formula  symmetry  case  theory  remark  result
Lu4IrCuZn2  R-3m  -  r2SCAN+D3(BJ)  doubtful  density of states within about 0.2 eV of the Fermi level 0.382 states/eV per atom
(11-20) PdCoOSe surface  R3m, no. 160  4.8 Å thick film  PBE  -  density of states within about 0.2 eV of the Fermi level 1.074 states/eV per atom
TiIrO4  Cmmm  (100) surface, 9.6 Å film  RPBE  -  density of states within about 0.2 eV of the Fermi level 0.629 states/eV per atom
TiGeSi  P21/c  (010) surface, 4.9 Å film  PBE  -  density of states within about 0.2 eV of the Fermi level 0.640 states/eV per atom
(110) body-centered cubic molybdenum surface  -  6.7 Å thick film  PW91  -  density of states within about 0.2 eV of the Fermi level 1.039 states/eV per atom
(001) CaAg surface  Cmcm, no. 63  11.7 Å thick film  PBE  -  density of states within about 0.2 eV of the Fermi level 0.695 states/eV per atom
(110) Mg2AuCd surface  Fm-3m, no. 225  9.4 Å thick film  WC  -  density of states within about 0.2 eV of the Fermi level 0.329 states/eV per atom
3R-tantalum(IV) sulfide  -  free-standing 2D crystal, thickness 1 layer  PBE+D3(BJ)  -  density of states within about 0.2 eV of the Fermi level 0.748 states/eV per atom
AgCuSnSe3  Cm, no. 8  -  PBE  doubtful  density of states within about 0.2 eV of the Fermi level 0.082 states/eV per atom
(10-10) C14 zirconium dialuminide surface  P6_3/mmc, no. 194  4.6 Å thick film  MS2  -  density of states within about 0.2 eV of the Fermi level 0.820 states/eV per atom
Cr2SbTe  P-6m2  (11-20) surface, 6.0 Å film  PBEsol  -  density of states within about 0.2 eV of the Fermi level 0.571 states/eV per atom; spin polarisation near the Fermi level 29.38 %; largest spin moment on one atom 3.269 μB
Ti2CN  R-3m, no. 166  -  optB86b-vdW  -  density of states within about 0.2 eV of the Fermi level 0.340 states/eV per atom; mean Fermi velocity 5.836 10⁵ m/s
TiMoGeSi3  C2, no. 5  -  PBE  -  density of states within about 0.2 eV of the Fermi level 0.410 states/eV per atom
(100) calcium diazenide surface  I4/mmm, no. 139  3.6 Å thick film  PBEsol  -  density of states within about 0.2 eV of the Fermi level 0.468 states/eV per atom
(111) VPt3 surface  Pm-3m, no. 221  4.5 Å thick film  LDA  -  density of states within about 0.2 eV of the Fermi level 1.041 states/eV per atom; largest spin moment on one atom 0.000 μB
RuTi  -  film with its surfaces parallel to the (110) planes, ~9 Å thick  PBE  -  density of states within about 0.2 eV of the Fermi level 0.725 states/eV per atom